Simulation summary

When a neutral Ti vacancy (3-fold site) in Ti3SiN2 in P63/mmc (48-atom cell, from the pure elements) is calculated with r²SCAN+rVV10, the energy of formation is 3.07 eV.
When neutral V_{P} (site 1 of 3) in Ni3RuY2P4 in P-4m2, tetragonal (pure-element reservoirs, 30-atom supercell) is calculated with HSE06 (remark: doubtful: it includes the strain energy of another functional's geometry), the energy of formation is 0.60 eV.
We ran PBEsol on a neutral B vacancy in LaIr4B4 in P42/n (36-atom cell, from the pure elements) (remark: doubtful: the cell isn't fully relaxed) and found that its energy of formation is 1.43 eV.
When neutral C_{i} in Al4ZnFe3 in P4/mmm, tetragonal (pure-element reservoirs, 32-atom supercell) is calculated with BEEF-vdW (remark: doubtful: it includes the strain energy of another functional's geometry), the energy of formation is 0.82 eV.
When neutral Ga_{Sb} (site 4 of 4) in GaIn5As2Sb4 in P1, triclinic (pure-element reservoirs, 36-atom supercell) is calculated with r²SCAN, the energy of formation is 1.38 eV.
We ran OFR2 on a neutral Ga vacancy (next to 10 Ga and 2 Mg) in MgGa5 in R32 (24-atom cell, Ga-rich) (remark: doubtful: it includes the strain energy of another functional's geometry) and found that its energy of formation is 0.16 eV.
We ran MACE-MPA-0 (machine-learned potential) on a neutral In-on-Ag antisite (site 2 of 2) in Sr5Ag2In in Fmmm (32-atom cell, from the pure elements) (remark: doubtful: a label or description may not fit the structure that was computed) and found that its energy of formation is -0.09 eV.
We ran PBEsol on neutral H_{i} in hcp cadmium (pure-element reservoirs, 36-atom supercell) (remark: doubtful: it relaxed to a cell whose proportions differ from the given one's by over 8%) and found that its energy of formation is 0.92 eV.
We ran PBEsol on neutral F_{i} in Ge3PO4F3 in P1, triclinic (pure-element reservoirs, 33-atom supercell) and found that its energy of formation is -1.85 eV.
We ran PET-OMat-S (machine-learned potential) on neutral N_{i} in AlAg6Mg in P-6m2, hexagonal (pure-element reservoirs, 24-atom supercell) and found that its energy of formation is 1.23 eV.
We ran PBEsol on neutral V_{N} (site 6 of 6) in Al2GaSc3N6 in Pm, monoclinic (pure-element reservoirs, 24-atom supercell) and found that its energy of formation is 3.43 eV.
We ran HSE06 on neutral H_{i} in ZnMg3Ba2 in R-3m, rhombohedral (pure-element reservoirs, 24-atom supercell) (remark: doubtful: it includes the strain energy of another functional's geometry) and found that its energy of formation is -0.40 eV.